Computed values

r²SCAN+U+rVV10 gives a (0001)-oriented Mn7Pt2I14 surface [P-3] a VBM depth below vacuum of 5.7 eV.
r²SCAN predicts that a (0 1 0)-oriented alpha-AgVO3 surface [C2/c] has a VBM depth below vacuum of 6.3 eV.
r²SCAN+rVV10 predicts that the (10-10) surface of RaNbO3 [P63/mmc] has a VBM depth below vacuum of 1.4 eV.
r²SCAN+rVV10 predicts that a (1 3 0)-oriented MgInPTe surface [Pmn21] has a VBM depth below vacuum of 5.8 eV.
r²SCAN gives a (01-12)-oriented CuZn2Al3O8 surface [R-3m] a VBM depth below vacuum of 6.1 eV.
r²SCAN predicts that a (0001)-oriented Li8HfO6 surface [R-3] has a VBM depth below vacuum of 4.0 eV.
r²SCAN predicts that a (1 0 -1)-oriented CuScS2 surface [C2/m] has a VBM depth below vacuum of 4.9 eV.
r²SCAN+rVV10 gives a (0 0 1)-oriented Cs2Sr3Ti4O11F2 surface [I4/mmm] a VBM depth below vacuum of 2.7 eV.
r²SCAN+rVV10 gives a (11-23)-oriented UNF3 surface [R-3c] a VBM depth below vacuum of 8.3 eV.
r²SCAN gives a (0 0 1)-oriented CeZr2N4 surface [Pnma] a VBM depth below vacuum of 4.9 eV.
r²SCAN+rVV10 predicts that the (001) surface of CuGa2AsTe2 [I-4m2] has a VBM depth below vacuum of 4.7 eV.
r²SCAN gives the (011) surface of CaNbO3 [P-1] a VBM depth below vacuum of 3.0 eV.